When the (01-13) facet of trigonal NaHf2NS2 [P-3m1, trigonal] is calculated with r2SCAN, the E_vac − E_F is 2.50 eV.

When full-Heusler Fe2NbAl [Fm-3m, cubic] is calculated with r2SCAN, the volume per atom is 12.7 Å^3/atom.

When cubic WFeGe [F-43m, cubic] is calculated with r2SCAN+rVV10, the D_calc is 11.97 g/cm3, the decomposition energy (negative if stable) is 75 meV per atom and the cohesive energy (E_coh) is 5.76 eV atom⁻¹.

When trigonal Ti7V2Sn2C8 [P-3m1, trigonal] is calculated with r2SCAN, the D_calc is 5.82 g/cm3, the decomposition energy (negative if stable) is 50 meV per atom, the cohesive energy (E_coh) is 6.55 eV atom⁻¹ and the total density of states (TDOS) at E_F is 0.13 per eV per atom.

We ran r2SCAN on IrTaO4 [P-421m] and found that its shear modulus of elasticity is 91 GPa and its Young's modulus E is 245 GPa.

We ran r2SCAN on orthorhombic Ba2CdSnO5 [Ima2, orthorhombic] and found that its net magnetic moment μ is 0.00 μB/atom.

We ran r2SCAN+U on monoclinic Co7PtAs16O48 [C2/m, monoclinic] and found that its shear modulus of elasticity is 81 GPa and its Young's modulus E is 209 GPa.

We ran r2SCAN on the (041) surface of LiCu3ZnSi2S7 [Cc] (remark: may be polar) and found that its surface energy σ is 0.57 J/m2.

When orthorhombic GaCrSiO5 [Pnnm, orthorhombic] is calculated with r2SCAN, the net magnetic moment μ is 0.00 μB/atom.

We ran r2SCAN on the (111) facet of orthorhombic Ti4PdZnGa10 [Immm, orthorhombic] (remark: on (111), next to Ti) and found that its r2SCAN E_act for H2_ads dissociation is 0.38 eV and its r2SCAN TS energy for H2 dissociation relative to the gas-phase molecule and clean surface is -0.08 eV.

When wurtzite CdS [P63mc] is calculated with HSE06+D3, the theoretical minimum direct band gap is 2.28 eV and the D_calc is 4.89 g/cm3. When it is measured, the band gap is 2.5 eV (298 K) and the density is 4.84 g/cm³ (wurtzite).

When the (2-14) facet of triclinic Nb11VB23H [P1, triclinic] is calculated with r2SCAN, the surface energy σ is 2.03 J/m2.

When the (211) facet of cubic ordered K0.5Na0.5TaO3 [Fm-3m, cubic] is calculated with r2SCAN (remark: may be polar), the surface energy σ is 2.55 J/m2.

We ran r2SCAN on ZrFeSi [Pnma] and found that its D_calc is 6.29 g/cm3, its decomposition energy (negative if stable) is -37 meV per atom, its cohesive energy (E_coh) is 5.71 eV atom⁻¹ and its total density of states (TDOS) at E_F is 0.25 per eV per atom.

When orthorhombic MgPt9Au4 [Cmmm, orthorhombic] (NSP calculation) is calculated with r2SCAN, the ΔH_f is -0.17 eV atom⁻¹.

When the (110) surface of MnB31N32 [P-43m] is calculated with r2SCAN, the surface energy σ is 2.46 J/m2.

We ran r2SCAN+rVV10 on monoclinic Cd7I12 [P2/m, monoclinic] and found that its ΔH_f is -0.65 eV atom⁻¹.

We ran r2SCAN+U+rVV10 on orthorhombic CuSi2O5 [Pnma, orthorhombic] and found that its D_calc is 3.57 g/cm3 and its decomposition energy (negative if stable) is 62 meV per atom.

When rhombohedral HgMo2Te4 [R-3m, rhombohedral] is calculated with HSE06+D3, the net magnetic moment μ is 0.00 μB/atom.

When PtTe2 [P21/c] is calculated with r2SCAN, the ΔH_f is -0.31 eV atom⁻¹. As measured, PtTe2 (P-3m1) has a formation enthalpy of -14 kcal/mol (298 K).

We ran the study of doping limits (r2SCAN, against HSE06's band edges) on KCuHfSe3 [P21/m] and found that its n-type dopability limit below the conduction-band minimum (CBM) is 0.48 eV and its p-type pinning level E_pin − E_VBM is -0.54 eV.

We ran r2SCAN on monoclinic ZnB12H12 [C2/c, monoclinic] and found that its D_calc is 1.31 g/cm3, its decomposition energy (negative if stable) is -82 meV per atom and its cohesive energy (E_coh) is 4.33 eV atom⁻¹.

When Y4PoTe5 [Cm] is calculated with r2SCAN+rVV10, the bulk modulus B is 36 GPa.

We ran r2SCAN on Zr3N4 [Pnma] and found that its D_calc is 6.62 g/cm3, its decomposition energy (negative if stable) is 70 meV per atom and its cohesive energy (E_coh) is 6.91 eV atom⁻¹. When Zr3N4 (cubic (c-Zr3N4), I-43d) is measured, the density is 7.15 g/cm³.

We ran r2SCAN+rVV10, against HSE06's band edges on the point defect H_i in orthorhombic Ca5Al2As6 [Pbam, orthorhombic] and found that its H⁺ interstitial formation energy at the valence band edge is 1.09 eV.

We ran r2SCAN on monoclinic CsAlSi2As4 [P2, monoclinic] and found that its theoretical minimum direct band gap is 0.70 eV.

We ran r2SCAN on monoclinic HfNb4Si2Sb [C2/m, monoclinic] and found that its bulk modulus B is 179 GPa.

When the (312) facet of tetragonal CaHf4O9 [I-4, tetragonal] is calculated with r2SCAN, the surface energy σ is 1.41 J/m2.

When hexagonal GeSb4Te7 is calculated with r2SCAN+D4, the shear modulus of elasticity is 21 GPa and the Young's modulus E is 52 GPa.

We ran PBEsol on L12 Pt3Sn and found that its shear modulus of elasticity is 67 GPa and its Young's modulus E is 184 GPa.

We ran r2SCAN on CuSc3O6 [R3] and found that its shear modulus of elasticity is 84 GPa and its Young's modulus E is 217 GPa.

When the (001) surface of CuSeO4 [P-1] is calculated with r2SCAN+U+rVV10, the valence band maximum below the vacuum level is 8.24 eV.